Within HSE06, Hg3I2 (Fdd2) is found to have a computed electronic band gap of 1.60 eV.

Nb5W3 (P4/mmm) was studied in r²SCAN, where its density ρ equals 12.33 g/cm^3, its energy above the convex hull of competing phases equals 15 meV/atom, its crystal binding energy relative to isolated atoms equals 7.04 eV/atom and its density of states at the Fermi level equals 0.85 per eV per atom.

Within r2SCAN+rVV10, hcp zinc is found to have a magnetic moment of 0.00 μ_B/atom.

ErMnSi (Pnma) was studied in r²SCAN (remark: 4f moments left out), where its magnetic moment equals 0.00 μ_B/atom.

Within r2SCAN+rVV10, from the optical spectrum, Mo₁₃Ti₃ (C2/m) is found to have a plasma frequency of the Drude term of 5.19 eV.

O₂Ti₃ (R-3c) was studied in r2SCAN+DMFT at 600 K with no U on the anions, paramagnetic, from the conductivity under 0.5 eV, where its plasma energy from the DMFT conductivity integrated up to 0.5 eV equals 2.89 eV.

Ca₃Se₄Sn (P4/mmm) was studied in r2SCAN+rVV10, where its rigidity modulus equals 34 GPa and its Young's modulus (Y) equals 83 GPa.

Y3Sc2Al3O12 (Ia-3d) was studied in r²SCAN, where its rigidity modulus equals 92 GPa and its Young's modulus (Y) equals 234 GPa.

Within r²SCAN, Ca2Cu3Ga6 (R-3c) is found to have a magnetic moment of 0.00 μ_B/atom.

The (0001) surface plane of Ni₆Ta₇ (R-3m) (NM calculation) was studied in r²SCAN, where its E_surf equals 2.60 J m⁻².

Within r2SCAN+rVV10, the (114) surface of LiZn3Se4 (I-42m) is found to have an E_surf of 0.34 J m⁻².

Li3MoN3 (Cmc21) was studied in HSE06, where its computed electronic band gap equals 2.86 eV.

RbSr(CO3)F (P-6m2) was studied in optB86b-vdW, where its density ρ equals 3.61 g/cm^3 and its energy above the convex hull of competing phases equals -8 meV/atom.

Within r²SCAN, C₂InTa₄ (Cmcm) is found to have an atomic volume of 14.7 Å^3/atom.

Ba₅O₂Sb₂ (P4/mmm) was studied in HSE06, where its computed electronic band gap equals 0.87 eV.

Within Boltzmann equation in r2SCAN+rVV10, CuSeY₂ (Cmcm) is found to have a wave-like tunneling fraction of the lattice thermal conductivity at 300 K from the Boltzmann transport equation with r2SCAN of 3.80 % and a mean relative phonon linewidth at 300 K (BTE, r2SCAN) of 1.01 %.

Within PBEsol, OSn₃Ti₅ (P6₃/mcm) is found to have an atomic volume of 16.2 Å^3/atom.

BiMg₂O₄ (C2/m) was studied in HSE06, where its computed smallest direct gap equals 1.44 eV.

MnSiV₆ (Pm-3) was studied in r²SCAN, where its bulk modulus B equals 172 GPa.

MnO₄V (C2/c) was studied in r2SCAN+U, where its atomic volume equals 12.2 Å^3/atom.

rock salt lanthanum monoxide was studied in r2SCAN with the coupling to phonons, where its γ (r2SCAN, with SOC correction if any) equals 5.20 mJ/(mol K²).

AsInTeZn (R3m) was studied in TASK, where its computed electronic band gap equals 1.18 eV.

The (001) surface of CaCu6Ge2 (P4/mmm) was studied in r²SCAN, where its E_surf equals 1.07 J m⁻².

α-LiFeO2-type lithium indium oxide was studied in AMSET without the carriers' screening of phonons (r2SCAN's bands fitted to HSE06's, with spin-orbit coupling), where its POP share of the total hole scattering rate at 600 K (pure crystal) equals 98 %, its best-to-worst-axis S²σ ratio at 600 K from AMSET, at the hole concentration that maximises the best-axis S²σ equals 2.8, its maximum p-type power factor along the best axis at 600 K from AMSET equals 8.0 μW/(cm K²), its AMSET-predicted p-type electrical conductivity at a carrier density of 10¹⁹ cm⁻³ and T = 600 K equals 4 S/cm and its hole drift mobility μ computed using AMSET at a carrier density of 10¹⁹ cm⁻³ and 600 K equals 3 cm²/Vs.